Crystal, Functional, Result
interstitial O inside the layer in free-standing monolayer 2H-WSe2, r2SCAN+rVV10, most stable charge with Fermi level in mid gap 0.00 e
interstitial vanadium inside the layer in free-standing monolayer 2H-WS2, HSE06, most stable charge with Fermi level in mid gap 0.00 e; highest stable charge 1 e; lowest stable charge -1 e
Si_ad on free-standing ML 2H-MoS2, HSE06, most stable charge with Fermi level in mid gap 1 e; highest stable charge 2 e; lowest stable charge 0.00 e
interstitial H inside the layer in free-standing monolayer 1T-PtSe2, rev-vdW-DF2, most stable charge with Fermi level in mid gap 0.00 e
"rhodium-doped penta-PdSe2 monolayer, rhodium on the palladium site, free-standing", HSE06, most stable charge with Fermi level in mid gap 0.00 e; highest stable charge 0.00 e; lowest stable charge -1 e
vacancy of B beside an adatom of H in free-standing monolayer h-BN, rev-vdW-DF2, most stable charge with Fermi level in mid gap -1 e
C on Se's site in free-standing monolayer GaSe, r2SCAN+rVV10, most stable charge with Fermi level in mid gap -1 e
Cr atom at an interstitial site inside a suspended 2H-MoTe2 monolayer, r2SCAN+rVV10, most stable charge with Fermi level in mid gap 0.00 e
substitutional defect Ag_Sn in an unsupported 1T-SnS2 sheet one monolayer thick, r2SCAN+rVV10, most stable charge with Fermi level in mid gap 0.00 e
a vacancy of Sn in free-standing monolayer 1T-SnSe2, r2SCAN+rVV10, most stable charge with Fermi level in mid gap 0.00 e
Cu on Mo's site in free-standing monolayer 2H-MoSe2, r2SCAN+rVV10, most stable charge with Fermi level in mid gap 0.00 e
substitutional defect P_Se in an unsupported 1T-ZrSe2 sheet one monolayer thick, rev-vdW-DF2, most stable charge with Fermi level in mid gap -1 e
Fe adatom on free-standing monolayer phosphorene, rev-vdW-DF2, most stable charge with Fermi level in mid gap 0.00 e
vacancy of Se beside a vacancy of Se across the layer in free-standing monolayer SnSe (puckered), dielectric-dependent range-separated hybrid r2SCAN, most stable charge with Fermi level in mid gap 0.00 e; highest stable charge 2 e; lowest stable charge -2 e
Sb on In's site beside a vacancy of Se in free-standing monolayer InSe, dielectric-dependent range-separated hybrid r2SCAN, most stable charge with Fermi level in mid gap 0.00 e; highest stable charge 2 e; lowest stable charge -2 e
P replacing one Se atom in isolated 1L puckered GeSe, r2SCAN+rVV10, most stable charge with Fermi level in mid gap -1 e
Sn on Hf's site in free-standing monolayer 1T-HfS2, dielectric-dependent range-separated hybrid r2SCAN, most stable charge with Fermi level in mid gap 0.00 e; highest stable charge 0.00 e; lowest stable charge -2 e
"Se_Mo point defect in 1L Janus MoSSe (2H), free-standing", rev-vdW-DF2, most stable charge with Fermi level in mid gap 0.00 e